Compound, Functional, Shortest bond from adsorbate Hf to surface Si [Å], Shortest bond from adsorbate Hf to surface Hf [Å], Shortest bond from adsorbate Cl to surface Hf [Å], Longest Hf-Cl bond length within the adsorbate [Å]
Si-terminated HfSi(210) (lattice constants b < c < a) with adsorbed HfCl4, rev-vdW-DF2, 2.66, 3.29, 2.52, 2.54